Simulation summary

According to PBEsol+U, Cs5AuO2Te (space group P4/mmm) has an atomic volume of 37.7 Å^3/atom.
At the DFT-PBEsol level, Mg3MoP4 (space group Pmn2_1) (+1% uniaxial strain along [100]) shows a lowest zone-center optical phonon frequency (negative if imaginary) of 46.62 cm⁻¹.